When SnGe<sub>3</sub>Se<sub>3</sub>Te in Pm, monoclinic (-3% equibiaxial strain in (001)) is calculated with rev-vdW-DF2, the avg. in-plane stress (+ = tension) is -1.876 GPa.
We ran GGA-PBEsol on SnPbSeTe in P2<sub>1</sub>/m, monoclinic (+2.4% equibiaxial strain in (100)) and found that its avg. in-plane stress (+ = tension) is 1.854 GPa.
We ran LDA on Cd5Hg3Te8 in Pm (-3% biaxial strain in the (010) plane) and found that its avg. in-plane stress (+ = tension) is -1.655 GPa.
When Cd<sub>3</sub>SeTe<sub>2</sub> in C222, orthorhombic (-4.5% equibiaxial strain in (100)) is calculated with r²SCAN, the avg. in-plane stress (+ = tension) is -3.359 GPa.